Computed values

NaIn2AlF6 (sodium indium aluminum fluoride) (space group Fm-3m) by HSE06 => calculated band gap 4.13 eV
CeThTiN4 (space group Cmcm) by HSE06 => calculated band gap 1.08 eV
LiGaRh4O8 (lithium gallium rhodium oxide) (space group F-43m) by GW (G0W0 from r2SCAN) => calculated band gap 2.24 eV
intermetallic MnFe4Ir15 (space group P4/mmm) by HSE06 => calculated band gap 0.00 eV
intermetallic ScRhGa (space group P-62m) by r2SCAN => calculated band gap 0.00 eV
BaAu6Ge (space group R-3m) by r2SCAN => calculated band gap 0.00 eV
Pd(BF4)F (space group C2/c) by HSE06 => calculated band gap 3.15 eV
Li2UNpN4 (lithium uranium neptunium nitride) (space group I-4m2) by HSE06 => calculated band gap 2.01 eV
intermetallic BaMn2Sn2 (space group I4/mmm) by HSE06 => calculated band gap 0.00 eV
Fr3Ge2Cl7 (space group I4/mmm) by HSE06 => calculated band gap 1.88 eV
C3H6O2 (space group P21/c) by r2SCAN+rVV10 => calculated band gap 5.47 eV
intermetallic Sc5Rh4Ga (space group P4/mmm) by r2SCAN => calculated band gap 0.00 eV
C12H18Br4 (space group Cc) by HSE06 => calculated band gap 5.36 eV
CeTa3O9 (space group C2/m) by HSE06 => calculated band gap 2.58 eV
intermetallic Fe4NiAl5 (space group Pmmm) by r2SCAN => calculated band gap 0.00 eV
Ga2Ge2O7 (space group C2/m) by HSE06 => calculated band gap 4.46 eV
Sn2SiS4 (space group P21/c) by HSE06 => calculated band gap 2.58 eV; vs observed: band gap 2.0 eV (monoclinic)
C10H8F5O4Re (space group P-1) by HSE06 => calculated band gap 3.30 eV
Rb2YGaCl6 (rubidium yttrium gallium chloride) (space group R-3) by HSE06 => calculated band gap 4.42 eV
KTl(BH4)2 (space group R-3m) by HSE06 => calculated band gap 5.37 eV
Li2SrSiSe4 (space group I-42m) by r2SCAN => calculated band gap 2.38 eV
CeTiO4 (cerium titanium oxide) (space group P2/c) by HSE06 => calculated band gap 3.27 eV
intermetallic Sc5Mg2Rh2Pt (space group P4/mbm) by r2SCAN => calculated band gap 0.00 eV
ordered HgSe0.5S0.5 (space group P-4m2) by HSE06 => calculated band gap 0.00 eV